Calculated properties

r2SCAN predicts that HfGaN (space group Cmcm, no. 63) has a magnetic moment of 0.00 μB/atom.
r²SCAN+rVV10 predicts that Be2ZnSe3 (space group Cmc21, no. 36) has a magnetic moment of 0.00 μB/atom.
HSE06+D3 gives VNbS4 (space group Pmma, no. 51) (remark: the magnetic order is undecided) a magnetic moment of 0.00 μB/atom.
r2SCAN predicts that CaAg4O3 (space group Ima2) has a magnetic moment of 0.00 μB/atom.
r²SCAN+U predicts that Fe2LiF6 (space group P42nm, no. 102) has a magnetic moment of 0.00 μB/atom.
r²SCAN+U gives Os2Ti2Cu3O12 (space group Pn-3, no. 201) a magnetic moment of 0.16 μB/atom.
r2SCAN gives Nb5B3 (space group P-1, no. 2) a magnetic moment of 0.00 μB/atom.
r²SCAN+U predicts that CuHfO3 (space group P63/mmc) has a magnetic moment of 0.00 μB/atom.
r2SCAN predicts that In5CuSr (space group Cm, no. 8) has a magnetic moment of 0.00 μB/atom.
r²SCAN+U predicts that cuprite-type Au2O has a magnetic moment of 0.00 μB/atom.
r²SCAN+U+rVV10 predicts that VSn2O3 (space group P-1, no. 2) (remark: the magnetic order is undecided) has a magnetic moment of 0.00 μB/atom.
r2SCAN gives Al2Co2Si (space group P-4c2, no. 116) a magnetic moment of 0.00 μB/atom.
r²SCAN+rVV10 predicts that SnY2Se4 (space group R-3m, no. 166) has a magnetic moment of 0.00 μB/atom.
r2SCAN gives HfZr3C2 (space group Imm2) a magnetic moment of 0.00 μB/atom.
r2SCAN gives AuMg (space group I41/amd, no. 141) a magnetic moment of 0.00 μB/atom.
r2SCAN gives InAu2LaO4 (space group P-3c1, no. 165) a magnetic moment of 0.00 μB/atom.
r²SCAN+rVV10 predicts that WSi2O7 (space group P21, no. 4) has a magnetic moment of 0.00 μB/atom.
r2SCAN predicts that Nb (space group Pm-3n, no. 223) has a magnetic moment of 0.00 μB/atom.
r²SCAN+rVV10 gives NiZnY2Se5 (space group P1, no. 1) a magnetic moment of 0.02 μB/atom.
r²SCAN+rVV10 predicts that TiAlS3 (space group Cm, no. 8) (remark: the magnetic order is undecided) has a magnetic moment of 0.05 μB/atom.
r2SCAN predicts that Sc2PdBaO6 (space group Pnma, no. 62) has a magnetic moment of 0.00 μB/atom.
r²SCAN+U gives V4Al8BaO17 (space group P63/mmc, no. 194) a magnetic moment of 0.00 μB/atom.
rev-vdW-DF2 gives MoS3 (space group R-3) a magnetic moment of 0.00 μB/atom.
r2SCAN predicts that VMnB (space group Cmcm) has a magnetic moment of 0.00 μB/atom.
HSEsol gives TiNa3CsSe4 (space group P-43m, no. 215) a magnetic moment of 0.00 μB/atom.
r2SCAN gives Fe3As (space group P63/mmc, no. 194) a magnetic moment of 2.04 μB/atom.
r²SCAN+rVV10 gives MoV2S6 (space group R-3m, no. 166) (remark: the magnetic order is undecided) a magnetic moment of 0.22 μB/atom.
r2SCAN gives ZrLaO2 (space group Fd-3m, no. 227) a magnetic moment of 0.00 μB/atom.
r2SCAN gives WRu2O6 (space group Pbcn, no. 60) (remark: the magnetic order is undecided) a magnetic moment of 0.22 μB/atom.
r²SCAN+U gives orthorhombic Nb2Ni4O9 (space group Pbcn, no. 60) a magnetic moment of 0.00 μB/atom.
r2SCAN predicts that SrInO4N (space group P21/c, no. 14) has a magnetic moment of 0.00 μB/atom.
r²SCAN+U gives Fe2Mn9Li4GeO16 (space group P-4m2, no. 115) (remark: the magnetic order is undecided) a magnetic moment of 0.78 μB/atom.